{"formula": "monoclinic HfO2", "case": "carbon–tantalum complex (C_O–Ta_Hf)", "xc": "DFT-r2SCAN", "relative energy of the most stable configuration found at 4.6 Å separation (q = -1, closest pair set to zero) [eV]": 0.91, "relative energy of the most stable configuration found at 4.92 Å separation (q = -1, closest pair set to zero) [eV]": 0.98}
{"formula": "wurtzite GaN", "sg": "P63mc", "case": "carbon–zinc complex (C_N–Zn_Ga)", "xc": "DFT-r2SCAN", "relative energy of the most stable configuration found at 3.23 Å separation (q = -2, closest pair set to zero) [eV]": -0.44, "relative energy of the most stable configuration found at 3.73 Å separation (q = -2, closest pair set to zero) [eV]": -0.48, "relative energy of the most stable configuration found at 3.74 Å separation (q = -2, closest pair set to zero) [eV]": -0.47, "relative energy of the most stable configuration found at 4.54 Å separation (q = -2, closest pair set to zero) [eV]": -0.50}
{"formula": "4H-SiC", "case": "nitrogen–phosphorus complex (N_C–P_Si)", "xc": "DFT-r2SCAN", "relative energy of the most stable configuration found at 3.61 Å separation (q = +2, closest pair set to zero) [eV]": -0.73}
{"formula": "m-ZrO2", "case": "carbon–titanium complex (C_O–Ti_Zr)", "xc": "DFT-r2SCAN", "relative energy of the most stable configuration found at 4.63 Å separation (q = -2, closest pair set to zero) [eV]": 0.48, "relative energy of the most stable configuration found at 4.94 Å separation (q = -2, closest pair set to zero) [eV]": 0.46}
{"formula": "diamond-cubic Ge", "case": "gallium–phosphorus complex (Ga_Ge–P_Ge)", "xc": "DFT-r2SCAN", "relative energy of the most stable configuration found at 4.01 Å separation (q = 0, closest pair set to zero) [eV]": 0.30, "relative energy of the most stable configuration found at 4.71 Å separation (q = 0, closest pair set to zero) [eV]": 0.37, "relative energy of the most stable configuration found at 5.68 Å separation (q = 0, closest pair set to zero) [eV]": 0.39}